Computed values

PBE gives a neutral S-on-Se antisite in a sheet of WSSe (36-atom cell) a theoretical widest band gap in the vicinity of the Fermi level of 1.684 eV and a theoretical occupied-unoccupied gap of 1.684 eV.